Relaxed structures from a DFT study of the gas-phase ligand exchange Pt(CH2CHCH2)2 + BH3 → PtH(CH2CHCH2) + BH2CH2CHCH2

They can include metastable forms and fragments. Learned potentials proposed many of the starting structures.

An intermediate (1 B, 6 C, 13 H and 1 Pt atoms, singlet), relaxed in ωB97X-D3(BJ):
21
pbc="F F F"
Pt -0.171 0.353 -0.255
C -1.841 1.269 -1.198
H -2.692 0.914 -0.605
H -1.967 1.197 -2.282
C -0.993 2.282 -0.667
H -0.397 2.906 -1.343
C -0.653 2.21 0.71
H -1.416 1.921 1.442
H 0.131 2.872 1.09
C 1.876 0.153 0.623
H 2.052 1.04 1.237
H 2.543 0.009 -0.234
C 1.138 -0.909 1.11
H 0.661 -0.794 2.092
C 1.021 -2.245 0.433
H 0.887 -3.05 1.17
H 1.929 -2.455 -0.155
B -0.291 -2.04 -0.503
H -0.04 -0.973 -1.339
H -0.442 -2.79 -1.441
H -1.334 -1.871 0.116

The reactants' complex (1 B, 6 C, 13 H and 1 Pt atoms, singlet), relaxed in ωB97X-D3(BJ):
21
pbc="F F F"
Pt -0.144 -0.12 -0.269
C -0.578 1.935 -0.683
H -0.662 1.965 -1.776
H 0.013 2.736 -0.235
C -1.63 1.362 0.093
H -1.7 1.639 1.15
C -2.298 0.192 -0.344
H -2.521 0.05 -1.408
H -2.969 -0.319 0.35
C 1.862 -0.545 -0.885
H 2.707 -0.003 -0.457
H 1.802 -0.539 -1.98
C 1.333 -1.649 -0.153
H 1.694 -1.812 0.867
C 0.118 -2.264 -0.545
H -0.349 -2.982 0.132
H -0.115 -2.395 -1.609
B 0.821 0.66 1.807
H 0.551 1.831 1.855
H 0.08 -0.119 2.359
H 1.987 0.377 1.731
